When Ga4P3Sb (space group Cm) is calculated with PBEsol, the volume per atom is 22.0 Å³ per atom.

When Cl$_{2}$H$_{3}$Rb$_{5}$ (space group C2/m) is calculated with TASK, the calculated E$_{g}$^dir is 6.015 eV.

When a Sb substitutional on Se (site 2 of 4) in HfSeTe (space group Pm) (1 in 8) is calculated with rVV10, the electronic density of states near the Fermi level (within about 0.4 eV) is 0.255 states/eV per atom.

When Sb substituting for Au in TiAu4 (space group C2/m) (1 in 24) is calculated with HSE06, the electronic density of states near the Fermi level (within about 0.4 eV) is 0.435 states/eV per atom.

We ran r²SCAN on neutral P on the As site (site 1 of 3) in Al$_{7}$As$_{5}$P$_{2}$ (space group Imm2) (28-atom cell, from the pure elements) and found that its formation energy E$_{f}$ is -0.22 eV.

When the (001) surface of NbPt2Pd6 (space group C2/m) (5.9 Å film) is calculated with HSE06, the electronic density of states near the Fermi level (within about 0.2 eV) is 0.595 states/eV per atom.

We ran HSE06 on CdHgTe$_{4}$Zn$_{2}$ (space group R3m) and found that its calculated widest band gap in the vicinity of the Fermi level is 1.058 eV and its calculated HOMO-LUMO gap is 1.058 eV.

We ran PBEsol on a Cl substitutional on Se (site 2 of 2) in Cd$_{2}$Mg$_{2}$Se$_{3}$Te (space group C2) (1 in 12) and found that its calculated widest band gap in the vicinity of the Fermi level is 1.314 eV and its calculated HOMO-LUMO gap is 0.000 eV.

We ran HSE06 on PRuSrZn (space group P4/nmm) (remark: doubtful: it includes the strain energy of another functional's geometry) and found that its formation enthalpy is -0.70 eV per atom.

We ran r²SCAN on Cu$_{2}$Se$_{3}$Si (space group Cmc2$_{1}$) and found that its formation enthalpy is -0.35 eV per atom.

When a neutral H interstitial defect in TeZn (space group P$\bar{3}$m1) (36-atom cell, Zn-rich) is calculated with PET-MAD-S 1.6 (machine-learned potential) (remark: doubtful: it includes the strain energy of another functional's geometry), the formation energy E$_{f}$ is 0.87 eV.

We ran PBE0 on As substituting for Ge in Ac2GeI2 (space group R-3m) (1 in 7) and found that its net spin magnetic moment per cell is 1 μ_B and its highest spin magnetic moment among all atomic sites is 0.035 μ_B.